Simulation summary

We ran ωB97M-V//ωB97X-D3(BJ) on gaseous Al(SiH3)Cl2 (name: dichloro(silyl)aluminium) and found that its weight of Si-centered 3p orbitals in the vertical-ionization hole orbital is 40 %, its weight of Cl-centered 3p orbitals in the vertical-ionization hole orbital is 32 %, its weight of H-centered 1s orbitals in the vertical-ionization hole orbital is 9 %, its weight of Al-centered 3s orbitals in the vertical-ionization hole orbital is 7 %, its weight of Al-centered 3p orbitals in the vertical-ionization hole orbital is 5 % and its proportion of the orbital losing an electron on vertical ionization that is not described by the free atoms' occupied shells is 5 %. We ran r²SCAN+rVV10 on an extra F atom on the surface of free-standing pentagonal monolayer PdS2 and found that its charge state with the lowest formation energy at midgap EF is 0.00 e. When the aqueous cleavage of the Si-O bond of Si(OH)3-OSiF3 (a cluster model of SiO2) by water (helped by H3PO4) (3 further explicit waters, etchant at 1 mol/L, an alternative to the lowest path found, associative path) is calculated with ωB97M-V/C-PCM//B3LYP-D4 (remark: this method missed its lab check), the activation free energy at 25 °C (largest rise from the reactants or any earlier minimum) is 87.5 kJ mol⁻¹. When GaAs:Te (F-43m, N_Te = 3.4×10²⁰ cm⁻³, 1.56% of As sites) (neutral dopants in a periodic supercell, undoped r2SCAN lattice parameters, without SOC) is calculated with LAK on r²SCAN geometries (remark: not checked against measurements), the rigid-band Fermi level above the CBM of the pristine host at the same electron density is 0.479 eV and the DOS(EF) of the pristine host under equivalent rigid-band electron doping is 2.5e+21 per eV per cm³. We ran scalar-relativistic CCSD(T) on the P + Hg system (two neutral atoms in free space) (lowest-energy state found, classical scattering from the repulsive branch, as a function of c.m. collision energy) (remark: not checked against measurements) and found that its momentum transfer cross-section σmt at a collision energy of 100 eV is 4.17 Å², its momentum transfer cross-section σmt at a collision energy of 300 eV is 2.61 Å² and its momentum transfer cross-section σmt at a collision energy of 1000 eV is 1.40 Å². When a surface O atom (bonded to H and Si, and to Nb of the adsorbate; donating an H bond to O; level with the adsorbate-free surface's top heavy atom) beside intact adsorbed Nb(OEt)5 on α-cristobalite SiO2(101) with 4.9 single silanols per nm² (coverage 0.61 per nm²) is calculated with r²SCAN+rVV10, the bonded O–H distance is 0.97 Å, the bonded O–Si distance is 1.65 Å, the length of the O-Nb bond to the adsorbed species is 2.38 Å and the H···O hydrogen-bond length (as donor) is 2.25 Å. When gaseous WF3(NH2) (name: amidotrifluorotungsten) is calculated with ωB97M-V//ωB97X-D3(BJ), the weight of W-centered 5d orbitals in the vertical-ionization hole orbital is 69 %, the weight of W-centered 6s orbitals in the vertical-ionization hole orbital is 28 % and the rms radius of the hole orbital for vertical ionization is 1.4 Å. We ran HSE06 on r²SCAN geometries on a Ga atom (bonded to 4 O; 3.22 Å from the defect) at an O vacancy holding one H (charge -1; as H on metal; the missing O was bonded to 2 Ga and 1 Zn; nearest metals Ga at 1.7 Å, Ga at 1.9 Å, Zn at 2.4 Å, Ga at 2.6 Å and Ga at 3.7 Å) in amorphous multicomponent oxide with In, Ga and Zn cations in a mole ratio of 2:1:1 (remark: such values missed their lab check; a learned potential made the glass; the structure isn't a minimum in HSE06; metals trap two of the electrons, and in HSE06 such forms are almost never as stable as charge +1) and found that its ⁷¹Ga quadrupole coupling C_Q (eQV_zz/h) is -18.4 MHz.